[DFT-r2SCAN] tetragonal SrAu2Ge2 (I4/mmm): plasma frequency = 5.76 eV, rms Fermi velocity = 9.48 ×10⁵ m/s, resistivity times mean free path = 14.3 ×10⁻¹⁶ Ω m², lowest plasma frequency = 5.16 eV, highest plasma frequency = 6.80 eV, resistivity times mean free path along best axis = 11.2 ×10⁻¹⁶ Ω m²
[DFT-r2SCAN] monoclinic Zn5Al (C2/m): plasma frequency = 10.31 eV, rms Fermi velocity = 14.5 ×10⁵ m/s, resistivity times mean free path = 7.07 ×10⁻¹⁶ Ω m², lowest plasma frequency = 9.44 eV, highest plasma frequency = 11.16 eV, resistivity times mean free path along best axis = 6.35 ×10⁻¹⁶ Ω m²
[DFT-r2SCAN] cubic Sr3Rh4As4 (I-43m): plasma frequency = 2.44 eV, rms Fermi velocity = 2.23 ×10⁵ m/s, resistivity times mean free path = 21.7 ×10⁻¹⁶ Ω m²
[DFT-r2SCAN] orthorhombic HfWGa (Pmmn): plasma frequency = 4.49 eV, rms Fermi velocity = 6.03 ×10⁵ m/s, resistivity times mean free path = 15.2 ×10⁻¹⁶ Ω m², lowest plasma frequency = 3.43 eV, highest plasma frequency = 5.35 eV, resistivity times mean free path along best axis = 10.9 ×10⁻¹⁶ Ω m²
[DFT-r2SCAN] orthorhombic Sr5ZnIn2 (Pbam): plasma frequency = 1.03 eV, rms Fermi velocity = 2.64 ×10⁵ m/s, resistivity times mean free path = 135 ×10⁻¹⁶ Ω m², lowest plasma frequency = 0.80 eV, highest plasma frequency = 1.17 eV, resistivity times mean free path along best axis = 113 ×10⁻¹⁶ Ω m²
[DFT-r2SCAN] monoclinic La2Pt6Sb (C2/m): plasma frequency = 3.15 eV, rms Fermi velocity = 4.47 ×10⁵ m/s, resistivity times mean free path = 23.7 ×10⁻¹⁶ Ω m², lowest plasma frequency = 2.86 eV, highest plasma frequency = 3.66 eV, resistivity times mean free path along best axis = 18.1 ×10⁻¹⁶ Ω m²
[DFT-r2SCAN] orthorhombic Fe2Ni3Al (Cmmm): plasma frequency = 5.25 eV, rms Fermi velocity = 4.80 ×10⁵ m/s, resistivity times mean free path = 10.7 ×10⁻¹⁶ Ω m², lowest plasma frequency = 5.10 eV, highest plasma frequency = 5.35 eV, resistivity times mean free path along best axis = 9.84 ×10⁻¹⁶ Ω m²
[DFT-r2SCAN] hexagonal Mg6AuIn (P-6m2): plasma frequency = 5.55 eV, rms Fermi velocity = 8.79 ×10⁵ m/s, resistivity times mean free path = 14.8 ×10⁻¹⁶ Ω m², lowest plasma frequency = 5.44 eV, highest plasma frequency = 5.61 eV, resistivity times mean free path along best axis = 14.6 ×10⁻¹⁶ Ω m²
[DFT-r2SCAN] orthorhombic PdPt3Zn7 (Cmcm): plasma frequency = 4.97 eV, rms Fermi velocity = 7.31 ×10⁵ m/s, resistivity times mean free path = 15.6 ×10⁻¹⁶ Ω m², lowest plasma frequency = 4.65 eV, highest plasma frequency = 5.42 eV, resistivity times mean free path along best axis = 12.5 ×10⁻¹⁶ Ω m²
[DFT-r2SCAN] tetragonal Mg2Ni (I4/mcm): plasma frequency = 4.08 eV, rms Fermi velocity = 5.63 ×10⁵ m/s, resistivity times mean free path = 18.0 ×10⁻¹⁶ Ω m², lowest plasma frequency = 3.24 eV, highest plasma frequency = 4.44 eV, resistivity times mean free path along best axis = 15.4 ×10⁻¹⁶ Ω m²
[DFT-r2SCAN] hexagonal ScAgAl (P-6m2): plasma frequency = 4.89 eV, rms Fermi velocity = 5.18 ×10⁵ m/s, resistivity times mean free path = 11.6 ×10⁻¹⁶ Ω m², lowest plasma frequency = 4.08 eV, highest plasma frequency = 6.19 eV, resistivity times mean free path along best axis = 7.58 ×10⁻¹⁶ Ω m²
[DFT-r2SCAN] orthorhombic Cu3Ag (Imma): plasma frequency = 8.63 eV, rms Fermi velocity = 11.5 ×10⁵ m/s, resistivity times mean free path = 7.73 ×10⁻¹⁶ Ω m², lowest plasma frequency = 8.60 eV, highest plasma frequency = 8.66 eV, resistivity times mean free path along best axis = 7.67 ×10⁻¹⁶ Ω m²
[DFT-r2SCAN] orthorhombic ZrVGa (Pnma): plasma frequency = 1.67 eV, rms Fermi velocity = 1.95 ×10⁵ m/s, resistivity times mean free path = 37.7 ×10⁻¹⁶ Ω m², lowest plasma frequency = 1.60 eV, highest plasma frequency = 1.79 eV, resistivity times mean free path along best axis = 34.2 ×10⁻¹⁶ Ω m²
[DFT-r2SCAN] rhombohedral Sc8CAs3Se4 (R-3m): plasma frequency = 3.69 eV, rms Fermi velocity = 5.17 ×10⁵ m/s, resistivity times mean free path = 19.3 ×10⁻¹⁶ Ω m², lowest plasma frequency = 3.35 eV, highest plasma frequency = 3.84 eV, resistivity times mean free path along best axis = 17.8 ×10⁻¹⁶ Ω m²
[DFT-r2SCAN] ScRhZnGa (F-43m): plasma frequency = 5.06 eV, rms Fermi velocity = 6.70 ×10⁵ m/s, resistivity times mean free path = 12.9 ×10⁻¹⁶ Ω m²
[DFT-r2SCAN] Pd3AgAu (C2/m): plasma frequency = 4.13 eV, rms Fermi velocity = 3.29 ×10⁵ m/s, resistivity times mean free path = 12.2 ×10⁻¹⁶ Ω m², lowest plasma frequency = 3.84 eV, highest plasma frequency = 4.32 eV, resistivity times mean free path along best axis = 11.2 ×10⁻¹⁶ Ω m²
[DFT-r2SCAN] monoclinic Rh4SbAs3 (Pm): plasma frequency = 2.88 eV, rms Fermi velocity = 3.42 ×10⁵ m/s, resistivity times mean free path = 23.4 ×10⁻¹⁶ Ω m², lowest plasma frequency = 2.49 eV, highest plasma frequency = 3.14 eV, resistivity times mean free path along best axis = 20.5 ×10⁻¹⁶ Ω m²
[DFT-r2SCAN] Co3NiAs4 (Pm): plasma frequency = 4.08 eV, rms Fermi velocity = 4.97 ×10⁵ m/s, resistivity times mean free path = 16.1 ×10⁻¹⁶ Ω m², lowest plasma frequency = 3.36 eV, highest plasma frequency = 4.80 eV, resistivity times mean free path along best axis = 11.3 ×10⁻¹⁶ Ω m²
[DFT-r2SCAN] NiCu4Zn3 (C2/m): plasma frequency = 6.59 eV, rms Fermi velocity = 8.14 ×10⁵ m/s, resistivity times mean free path = 9.63 ×10⁻¹⁶ Ω m², lowest plasma frequency = 6.35 eV, highest plasma frequency = 6.76 eV, resistivity times mean free path along best axis = 9.28 ×10⁻¹⁶ Ω m²
[DFT-r2SCAN] tetragonal YScMgAg (P4mm): plasma frequency = 3.68 eV, rms Fermi velocity = 3.73 ×10⁵ m/s, resistivity times mean free path = 14.3 ×10⁻¹⁶ Ω m², lowest plasma frequency = 2.78 eV, highest plasma frequency = 4.05 eV, resistivity times mean free path along best axis = 11.9 ×10⁻¹⁶ Ω m²
[DFT-r2SCAN] Ta4CoSi (I422): plasma frequency = 2.46 eV, rms Fermi velocity = 2.20 ×10⁵ m/s, resistivity times mean free path = 19.7 ×10⁻¹⁶ Ω m², lowest plasma frequency = 2.28 eV, highest plasma frequency = 2.78 eV, resistivity times mean free path along best axis = 15.7 ×10⁻¹⁶ Ω m²
[DFT-r2SCAN] orthorhombic MgRuGa2 (Cmcm): plasma frequency = 3.81 eV, rms Fermi velocity = 5.68 ×10⁵ m/s, resistivity times mean free path = 20.7 ×10⁻¹⁶ Ω m², lowest plasma frequency = 2.46 eV, highest plasma frequency = 5.46 eV, resistivity times mean free path along best axis = 10.7 ×10⁻¹⁶ Ω m²
[DFT-r2SCAN] Sc2Mg (P-3m1): plasma frequency = 3.25 eV, rms Fermi velocity = 4.21 ×10⁵ m/s, resistivity times mean free path = 20.4 ×10⁻¹⁶ Ω m², lowest plasma frequency = 2.78 eV, highest plasma frequency = 3.47 eV, resistivity times mean free path along best axis = 17.5 ×10⁻¹⁶ Ω m²
[DFT-r2SCAN] tetragonal Pd7AsP2 (I4/mmm): plasma frequency = 3.70 eV, rms Fermi velocity = 3.93 ×10⁵ m/s, resistivity times mean free path = 17.0 ×10⁻¹⁶ Ω m², lowest plasma frequency = 1.54 eV, highest plasma frequency = 4.40 eV, resistivity times mean free path along best axis = 12.1 ×10⁻¹⁶ Ω m²
[DFT-r2SCAN] CaGe3 (R-3m): plasma frequency = 5.50 eV, rms Fermi velocity = 8.00 ×10⁵ m/s, resistivity times mean free path = 14.7 ×10⁻¹⁶ Ω m², lowest plasma frequency = 4.11 eV, highest plasma frequency = 7.55 eV, resistivity times mean free path along best axis = 9.17 ×10⁻¹⁶ Ω m²
[DFT-r2SCAN] Sc2MgAg6 (C2/m): plasma frequency = 3.92 eV, rms Fermi velocity = 4.73 ×10⁵ m/s, resistivity times mean free path = 16.8 ×10⁻¹⁶ Ω m², lowest plasma frequency = 3.42 eV, highest plasma frequency = 4.55 eV, resistivity times mean free path along best axis = 12.7 ×10⁻¹⁶ Ω m²
[DFT-r2SCAN] orthorhombic MgZn (Pnma): plasma frequency = 6.60 eV, rms Fermi velocity = 10.4 ×10⁵ m/s, resistivity times mean free path = 12.4 ×10⁻¹⁶ Ω m², lowest plasma frequency = 6.03 eV, highest plasma frequency = 7.15 eV, resistivity times mean free path along best axis = 11.0 ×10⁻¹⁶ Ω m²
[DFT-r2SCAN] trigonal IrPd2Sb6 (P-31m): plasma frequency = 3.51 eV, rms Fermi velocity = 5.32 ×10⁵ m/s, resistivity times mean free path = 22.1 ×10⁻¹⁶ Ω m², lowest plasma frequency = 3.28 eV, highest plasma frequency = 3.94 eV, resistivity times mean free path along best axis = 18.4 ×10⁻¹⁶ Ω m²
[DFT-r2SCAN] hexagonal Ti2Fe3Ge (P6_3/mmc): plasma frequency = 2.66 eV, rms Fermi velocity = 3.13 ×10⁵ m/s, resistivity times mean free path = 23.4 ×10⁻¹⁶ Ω m², lowest plasma frequency = 2.26 eV, highest plasma frequency = 3.30 eV, resistivity times mean free path along best axis = 16.1 ×10⁻¹⁶ Ω m²
[DFT-r2SCAN] Mg5Ga2 (C2/c): plasma frequency = 3.81 eV, rms Fermi velocity = 6.51 ×10⁵ m/s, resistivity times mean free path = 23.8 ×10⁻¹⁶ Ω m², lowest plasma frequency = 3.18 eV, highest plasma frequency = 4.17 eV, resistivity times mean free path along best axis = 20.4 ×10⁻¹⁶ Ω m²
[DFT-r2SCAN] monoclinic In4Sn5 (C2/m): plasma frequency = 7.66 eV, rms Fermi velocity = 12.2 ×10⁵ m/s, resistivity times mean free path = 11.0 ×10⁻¹⁶ Ω m², lowest plasma frequency = 5.42 eV, highest plasma frequency = 8.63 eV, resistivity times mean free path along best axis = 9.10 ×10⁻¹⁶ Ω m²
[DFT-r2SCAN] orthorhombic Sr4Pt3Au (Pmm2): plasma frequency = 3.32 eV, rms Fermi velocity = 6.43 ×10⁵ m/s, resistivity times mean free path = 30.3 ×10⁻¹⁶ Ω m², lowest plasma frequency = 2.39 eV, highest plasma frequency = 3.94 eV, resistivity times mean free path along best axis = 23.0 ×10⁻¹⁶ Ω m²